Cd3Se2Te (P3m1), P3m1 order with 17% unlike pairs by r²SCAN+D4 (remark: doubtful: it includes the strain energy of another functional's geometry) => energy relative to the P3m1 order with 33% unlike pairs -1.102 meV/atom
Ni₄PdCuSn₂ (R3̄m) by PW91 => density of states within about 0.2 eV of the Fermi level 0.616 states/eV per atom
Mg₃Zn₂O₅ (I4/mmm) by PBEsol => lowest optical phonon at the zone centre (negative if imaginary) 109.2 cm⁻¹, mean electronic relative permittivity 4.008, long-wavelength refractive index (mean over directions) 2.002, birefringence (extraordinary less ordinary index) -0.018
NiAg3Al3 (Cm) by PBE => density of states within about 0.2 eV of the Fermi level 0.238 states/eV per atom
CdHgSTe (P4/mmm) by r2SCAN => density of states within about 0.2 eV of the Fermi level 0.210 states/eV per atom, mean Fermi velocity 8.227 10⁵ m/s
YSc₄InN₆ (Cm), (100)-plane biaxial strain: +2% by PBEsol => theoretical smallest direct gap 0.471 eV
HfTiS₂Se₂, freestanding sheet, uniaxial strain of +1.5% parallel to the shortest primitive vector by PBE => energy relative to the unstrained cell 1.917 meV/atom, uniaxial stress, positive in tension 1.071 N/m
β-manganese dioxide (P4₂/mnm), -1.5% (100) biaxial strain, out-of-plane dimension fixed by MACE-MPA-0 (machine-learned potential) => energy relative to the unstrained cell 5.266 meV/atom, mean in-plane stress, positive in tension -6.006 GPa